* Ca₂PdPtZn(011) (Imm2, no. 44), top layer Zn, then Pt and, on the other side, top layer Pd, then Ca: DFT-r2SCAN mean surface energy 1.03 J/m², mean tensile surface stress averaged over directions 0.6 N/m
* monoclinic ZrO₂ (P2₁/c, no. 14), Hᵢ-Sc_Zr: DFT-r2SCAN transition level above valence band (0/-2) 3.51 eV
* Ni₃P(112) (Cmcm, no. 63), top layer NiP, then 2 Ni: DFT-r2SCAN surface energy 1.77 J/m2
* Ba₂SrTi₃O₉(010) (Cmm2, no. 35), top layer half a plane of O, then BaTiO, 2 O and SrTiO, from the bulk band edges: DFT-r2SCAN electron affinity 3.66 eV
* K₆MnS₄(112̄0) (P6₃mc, no. 186), top layer K, then KS, from the bulk band edges: r²SCAN+rVV10 electron affinity 0.57 eV
* zinc-blende CdTe, Teᵢ: r²SCAN+rVV10 with HSE06 band edges transition level above valence band (+1/0) 0.36 eV, transition level below conduction band (+1/0) 1.21 eV
* 4H-SiC (P63mc), Ti on Si's site next to a vacancy of C: DFT-HSE06 binding energy (positive if they attract) (Ti_Si(0) + v_C(+2) → Ti_Si–v_C(+2)) 0.75 eV, binding energy (positive if they attract) (Ti_Si(0) + v_C(+1) → Ti_Si–v_C(+1)) 1.54 eV, binding energy (positive if they attract) (Ti_Si(0) + v_C(0) → Ti_Si–v_C(0)) 1.95 eV, binding energy (positive if they attract) (Ti_Si(0) + v_C(-1) → Ti_Si–v_C(-1)) 2.75 eV, binding energy (positive if they attract) (Ti_Si(0) + v_C(-2) → Ti_Si–v_C(-2)) 3.08 eV
* BaTe₂F₁₀ (C2/c, no. 15): r²SCAN+rVV10 energy above hull 0.0 meV/atom, cohesive energy 4.04 eV/atom, density 5.05 g/cm³, formation energy with spin-orbit coupling -2.787 eV/atom
* PbZr₃O₇(101) (P2₁/m, no. 11), top layer O, then PbZr, from the bulk band edges: DFT-r2SCAN ionization energy 5.74 eV
* wurtzite BeSe, Beᵢ, at the defect's most favorable μ limit: r²SCAN with HSE06 band edges formation energy with Fermi level at valence band top (charge -4) 20.28 eV
* ZnTe (P6₃mc, no. 186), O_Te, 2b position, (x, y, z) = (1/3, 2/3, 0.84), growth chemical potentials giving the defect its lowest E_form: r²SCAN+rVV10 with HSE06 band edges formation energy with Fermi level at valence band top (charge 0) 1.61 eV, formation energy with Fermi level at valence band top (charge -1) 3.42 eV, formation energy with Fermi level at valence band top (charge -2) 5.59 eV
* monoclinic HfO2 (P21/c), Mg on Hf's site next to a vacancy of O: DFT-HSE06 (remark: at or just beyond a band edge in HSE06) transition level above valence band (-2/-3) 5.77 eV, transition level below conduction band (-2/-3) -0.09 eV
* Hf₂(CN₂)N₂(0001) (P3̄m1, no. 164), top layer N, then Hf, from the bulk band edges: DFT-HSE06 electron affinity 3.56 eV
* Al₁.₈₇₅Lu₀.₁₂₅O₃ (R3̄c, no. 167), substitutionally disordered alloy: DFT-r2SCAN mean nearest neighbour distances (Al–O) 1.92 Å, mean nearest neighbour distances (Lu–O) 2.16 Å
* BaLaCuS₃(001) (Pnma, no. 62), top layer Cu, then S, from the bulk band edges: DFT-HSE06 electron affinity 3.28 eV
* B₂CS (I4̄2d, no. 122), V_C, at the defect's most favorable μ limit: r²SCAN with HSE06 band edges (remark: further charges may be stable) formation energy with Fermi level at valence band top (charge +2) 2.98 eV, formation energy with Fermi level at valence band top (charge +1) 4.13 eV, formation energy with Fermi level at valence band top (charge 0) 5.05 eV, formation energy with Fermi level at valence band top (charge -1) 6.90 eV, formation energy with Fermi level at valence band top (charge -2) 9.12 eV